{"compound": "C4F12P2", "space_group": "P-1", "method": "rVV10", "cell volume per atom [Å3/atom]": 13.3}
{"compound": "MgCd4Se5", "space_group": "R3m", "system": "under biaxial strain of +2.4% in the (0001) plane", "method": "DFT (PBEsol)", "elastic strain energy [meV per atom]": 8.302, "mean in-plane stress σ∥ (positive = tensile) [GPa]": 1.970}
{"compound": "Hf2VC2", "space_group": "R-3m", "method": "DFT (PBEsol)", "ΔHf [eV per atom]": -0.62}
{"compound": "CsNbO3", "space_group": "R3m", "method": "DFT (r2SCAN)", "calculated bandgap energy [eV]": 3.60}
{"compound": "Zn3Se2Te", "space_group": "Imm2", "method": "AM05", "calculated bandgap energy [eV]": 1.01}
{"compound": "BaPtAs2O8", "space_group": "C2/m", "method": "DFT-LDA", "remark": "doubtful: it includes the strain energy of another functional's geometry", "ΔHf [eV per atom]": -1.72}
{"compound": "Pb4SeS2Te", "space_group": "Pmmm", "method": "optB88-vdW", "remark": "doubtful: the gap is so narrow that the bands may be inverted", "directional harmonic mean hole mass ⟨1/mh*⟩⁻¹ [m₀]": 0.116}
{"compound": "Al4PAs2Sb", "space_group": "P-42m", "method": "DFT (r2SCAN)", "ΔHf [eV per atom]": -0.53}